[DFT-PBEsol] platinum silicide PtSi [No. 62], randomly distributed Si_Pt substitutional defects, Pt-site fraction 6%, overall site fraction 3.0/100 (remark: the perfect host distorts too; many defects may have changed form on relaxing): minimum Pt–Pt nearest-neighbor distance = 2.76 Å, smallest separation between any platinum atom and its nearest silicon neighbour = 2.32 Å, minimum Si–Si nearest-neighbor distance = 2.23 Å
[DFT-PBEsol] NiSi [Pnma], randomly placed Pt atoms on Ni sites, 3.1 per 100 lattice sites, or 6% of the Ni sites: minimum Pt–Pt nearest-neighbor distance = 2.76 Å, smallest separation between any platinum atom and its nearest nickel neighbour = 2.64 Å, smallest separation between any platinum atom and its nearest silicon neighbour = 2.34 Å, minimum Ni–Ni nearest-neighbor distance = 2.60 Å, smallest separation between any nickel atom and its nearest silicon neighbour = 2.21 Å, minimum Si–Si nearest-neighbor distance = 2.56 Å